Hg₂Zn₃S₄Se (R3m) / PBEsol (remark: doubtful: the gap is so narrow that the bands may be inverted) / hole effective mass mh* harmonically averaged over directions: 0.169 m_0
GeSb₂Te₄ (R3̄m), Sn atom occupying a Sb lattice site (SnSb), 1/8 substitution / PBEsol / DOS within ~0.4 eV of EF: 0.415 states/eV per atom
PdNi (P6̄m2) / MACE-MPA-0 (machine-learned potential) / formation energy: 0.09 eV per atom
Mo4Te3SSe4, sheet / Stillinger-Weber (force field) / ΔE_mix vs. isostructural 2D MoSSe and 2D MoTeSe: 15.01 meV atom⁻¹
Sn₃SSe₅ (P31m), 2D sheet, 1-layer / r²SCAN+D3(BJ) / average nearest-neighbor distance: 2.655 Å / separation of the outermost nuclei along the surface normal: 3.171 Å / a-axis lattice constant: 6.568 Å
chalcopyrite CuInS₂, Se atom occupying a S lattice site (SeS), 1/16 substitution / PBEsol / a-axis lattice constant: 5.505 Å / unit cell dimension c: 11.07 Å / mean distance between the dopant and its 4 nearest neighbours: 2.501 Å / relative change in volume per atom: 0.946 %
Al5InP4As2 (Cm) / GFN1-xTB (tight binding) / cell volume per atom: 22.2 A^3/atom
BaNiS2 (P4/nmm), Al substituting for Ni, 25% Al / r2SCAN / DOS within ~0.4 eV of EF: 0.229 states/eV per atom / spin polarization ratio near the Fermi energy: -51.35 %